DFT results

Calculations on Mo5FeB2 (I4/mcm) with r²SCAN yield a density of 9.21 g/cm³, an energy above competing phases of 91 meV/atom, a cohesive energy of 5.84 eV/atom and a states at Fermi level of 0.49 per eV per atom.

Calculations on P1 W9 (P4/nmm, no. 129) with GGA-PBE yield a density of 17.77 g/cm³, an energy above competing phases of 37 meV/atom, a cohesive energy of 7.95 eV/atom and a states at Fermi level of 0.47 per eV per atom.

Calculations on Fe1 O6 Sb1 Sc1 (P42nm, no. 102) with GGA-PBE yield a density of 5.28 g/cm³, an energy above competing phases of -12 meV/atom and a cohesive energy of 5.24 eV/atom.

With GGA-PBE, we obtain for Ni2 Y1 (P6/mmm, no. 191) a density of 6.57 g/cm³, a cohesive energy of 4.96 eV/atom and a states at Fermi level of 0.90 per eV per atom.

Calculations on Ag1 Bi2 O6 V1 (Cm, no. 8) with r²SCAN yield a density of 7.38 g/cm³ and a cohesive energy of 4.52 eV/atom.

With r²SCAN, we obtain for Fe1 Ga1 Lu2 Mn2 Si4 (P4/mnc, no. 128) a density of 7.72 g/cm³, an energy above competing phases of 43 meV/atom, a cohesive energy of 4.65 eV/atom and a states at Fermi level of 0.30 per eV per atom.

With r²SCAN, we obtain for Cr1 Si1 V2 (Ama2, no. 40) a density of 6.19 g/cm³, an energy above competing phases of -2 meV/atom, a cohesive energy of 4.81 eV/atom and a states at Fermi level of 0.46 per eV per atom.

With GGA-PBE, we obtain for B3 Co1 V1 (Cmcm, no. 63) a density of 6.04 g/cm³, a cohesive energy of 6.45 eV/atom and a states at Fermi level of 0.36 per eV per atom.

Calculations on Ta6Ni4C5 (P4/mmm) (no spin) with r²SCAN yield a density of 13.27 g/cm³, a cohesive energy of 7.45 eV/atom and a states at Fermi level of 0.43 per eV per atom.

Calculations on CdMnIn4S8 (R3m) with r²SCAN+rVV10 yield a density of 4.66 g/cm³, an energy above competing phases of 21 meV/atom and a cohesive energy of 3.69 eV/atom.

With r²SCAN, we obtain for Hg2SO4 (P2/c) a density of 6.98 g/cm³, an energy above competing phases of -78 meV/atom and a cohesive energy of 3.23 eV/atom.

In the lab, NaMgF3 (neighborite, Pnma) shows a density of 3.058 g/cm³ (X-ray density). With r²SCAN+rVV10, we obtain for sodium magnesium fluoride (NaMgF3) (Cmcm, no. 63) a density of 3.22 g/cm³, an energy above competing phases of 26 meV/atom and a cohesive energy of 4.64 eV/atom.

Calculations on Ge4 Ir3 Si3 (Im-3m, no. 229) with GGA-PBE yield a density of 9.77 g/cm³, an energy above competing phases of 110 meV/atom, a cohesive energy of 5.36 eV/atom and a states at Fermi level of 0.05 per eV per atom.

Calculations on Mn2PtTe3I2 (P63/mmc) with r²SCAN+rVV10 yield a density of 6.80 g/cm³, an energy above competing phases of 25 meV/atom and a cohesive energy of 3.51 eV/atom.

With r²SCAN+rVV10, we obtain for Cr1 O8 Rb1 Ti3 (P1, no. 1) a density of 3.76 g/cm³, an energy above competing phases of 38 meV/atom and a cohesive energy of 6.29 eV/atom.

Calculations on Mn1 O6 Sr2 Tc1 (P-3m1, no. 164) with r²SCAN+U yield a density of 5.68 g/cm³ and an energy above competing phases of 50 meV/atom.